Calculated properties

tetragonal SnSi<sub>2</sub> in I4/mmm, tetragonal | LDA (remark: doubtful: it includes the strain energy of another functional's geometry) | energy relative to the P3m1 structure: 176.9 meV/atom
ReRu in Pm-3m | MACE-MPA-0 (machine-learned potential) | energy relative to the P3m1 structure: 593.3 meV/atom
rock salt silicon carbide in Fm-3m, cubic | AM05 (remark: doubtful: it includes the strain energy of another functional's geometry) | energy relative to the P3m1 structure: 630.3 meV/atom
tetragonal LiSbS<sub>2</sub> in I4<sub>1</sub>/amd, tetragonal | PBEsol | energy relative to the P3m1 structure: -124.6 meV/atom
tetragonal ordered PbS<sub>0.5</sub>Te<sub>0.5</sub> in P4/mmm, tetragonal | PBE (remark: doubtful: it includes the strain energy of another functional's geometry) | energy relative to the P3m1 structure: 13.64 meV/atom
rhombohedral ordered ZnS<sub>0.5</sub>Se<sub>0.5</sub> in R3m, rhombohedral | PBEsol | energy relative to the P3m1 structure: -3.31 meV/atom
TiTa in Pm-3m | revPBE (remark: doubtful: it includes the strain energy of another functional's geometry) | energy relative to the P3m1 structure: -23.95 meV/atom
TlSe-type In<sub>0.5</sub>Ga<sub>0.5</sub>Te in I4/mcm, tetragonal | vdW-DF-cx (remark: doubtful: it includes the strain energy of another functional's geometry) | energy relative to the P3m1 structure: -22.73 meV/atom
tetragonal ordered In<sub>0.5</sub>Al<sub>0.5</sub>N in I-42d, tetragonal | PBEsol (remark: doubtful: it includes the strain energy of another functional's geometry) | energy relative to the P3m1 structure: -83.15 meV/atom
orthorhombic bismuth scandate in Pnma, orthorhombic | PBEsol | energy relative to the P3m1 structure: -165.1 meV/atom
Mg3ZnO4 in R-3m | r2SCAN | energy relative to the P3m1 structure: -75.86 meV/atom
rhombohedral ordered Hg<sub>0.5</sub>Mg<sub>0.5</sub>Se in R3m, rhombohedral | PBE (remark: doubtful: it includes the strain energy of another functional's geometry) | energy relative to the P3m1 structure: 8.18 meV/atom